- V_O with added N near the a-SiO2/a-InGaZnO4 interface, distance from interface 1 into the amorphous InGaZnO4: 1.3 Å: DFT-HSE06 (remark: one site in one model; shallow levels aren't counted; the passivant doesn't stay bonded at the defect; includes a wider rearrangement of the stack; a more oxidized form may be more stable) stable charge with the Fermi level at the VBM of amorphous InGaZnO4 5 e